Cu4 Ga4 Sr1 in I4/m | r2SCAN | E_form: -0.2 eV per atom
Pt1 Ti1 in P4/mmm | HSE06 | calculated bandgap: 0.0 eV
BZO in Imma, Bi_Zr defect, 1 in every 8 substituted | OFR2 (remark: doubtful: the moment doesn't fit the electron count, so bands are partly filled on this k-mesh) | net magnetic moment of the simulation cell (spin only): 0.757 μB | largest atomic spin magnetic moment: 0.163 μB
Au1 Ba2 Br1 O2 in R-3m | SevenNet-l3i5 (machine-learned potential) | lowest optical phonon frequency at Γ (imaginary shown as negative): 34.69 1/cm
LiPoSeS in F222 | HSE06 | electronic density of states near the Fermi level (within about 0.4 eV): 0.168 states/eV per atom
Al2 Ba1 Mg1 Si1 in Imm2, neutral V_Ba defect, 25-atom simulation cell | PBEsol | electronic density of states near the Fermi level (within about 0.4 eV): 0.322 states/eV per atom
Hf2 Rh1 V3 in R-3m, neutral Va_V defect, 24-atom simulation cell | PBEsol | electronic density of states near the Fermi level (within about 0.4 eV): 1.067 states/eV per atom
Ag2 La1 Zn1, film, in (11-20) orientation,, film thickness ~11 Å, plane indexed on the ordered lattice | PBEsol | cell parameter a: 5.490 Å | lattice constant b: 7.145 Å | average nearest-neighbor distance ⟨d_NN⟩: 2.796 Å | out-of-plane distance between the outermost atoms: 9.116 Å